Task: estimate the HISS result for V_O close to the interface of SiO$_2$ with unstrained Si$_{0.75}$Ge$_{0.25}$(001) (3.1 Å from interface 1 in a-SiO$_2$, coordinated by 2 Si) (remark: one site in one model; one charge is only metastable; not converged with the cell's size; the same calculation in HSE06 missed its lab check).
Answer: (+2/+1) charge transition level above the VBM of Si$_{0.75}$Ge$_{0.25}$ -0.34 eV and (+2/0) charge transition level above the VBM of Si$_{0.75}$Ge$_{0.25}$ -1.34 eV